First-principles data

zircon-type lutetium phosphate [#141], +1.5% uniaxial strain along [001]; DFT (r2SCAN); energy relative to the unstrained cell: 2.526 meV/atom; uniaxial stress, positive in tension: 4.635 GPa
palmierite-type strontium orthovanadate, +1.5% biaxial strain in the (10-10) plane; r2SCAN+SOC; energy relative to the unstrained cell: 3.332 meV/atom; mean in-plane stress, positive in tension: 2.447 GPa
Ba$_2$CuAu [#194], +1.5% uniaxial strain along [1-100]; CHGNet 0.3.0 (machine-learned potential); energy relative to the unstrained cell: 0.508 meV/atom; uniaxial stress, positive in tension: 0.270 GPa
InAl$_2$N$_3$ [#44], +3.6% biaxial strain in the (001) plane, other dimensions held; DFT (r2SCAN); energy relative to the unstrained cell: 36.05 meV/atom; mean in-plane stress, positive in tension: 12.78 GPa
CdInAsS [#160], +1.5% uniaxial strain along [0001]; MACE-MPA-0 (machine-learned potential); energy relative to the unstrained cell: 1.584 meV/atom; uniaxial stress, positive in tension: 1.208 GPa
Ga3P2As [I-4m2], -2% biaxial strain in the (001) plane; DFT (r2SCAN); energy relative to the unstrained cell: 8.147 meV/atom; mean in-plane stress, positive in tension: -3.065 GPa
beryllium selenide [#136], +2% uniaxial strain along [001], other dimensions held; DFT (PBEsol); energy relative to the unstrained cell: 3.078 meV/atom; uniaxial stress, positive in tension: 2.965 GPa
Cs2ZrBr5I [I4mm], -0.8% biaxial strain in the (100) plane; SevenNet-l3i5 (machine-learned potential); energy relative to the unstrained cell: 0.263 meV/atom; mean in-plane stress, positive in tension: -0.130 GPa
CaBi$_2$SnO$_6$ [#146], -0.5% uniaxial strain along [11-20]; MACE-MPA-0 (machine-learned potential); energy relative to the unstrained cell: 0.050 meV/atom; uniaxial stress, positive in tension: -0.209 GPa
In$_2$GaAsSb$_2$ [#156], -1.5% biaxial strain in the (0001) plane; DFT (r2SCAN); energy relative to the unstrained cell: 4.821 meV/atom; mean in-plane stress, positive in tension: -1.708 GPa
R-Nb2O5 [C2/m], +3.6% shear strain between [010] and [001]; DFT (r2SCAN); energy relative to the unstrained cell: 3.018 meV/atom; shear stress: 1.913 GPa
MgCd$_4$O$_5$ [#82], -2.25% uniaxial strain along [001], other dimensions held; r2SCAN+D4; energy relative to the unstrained cell: 3.074 meV/atom; uniaxial stress, positive in tension: -2.905 GPa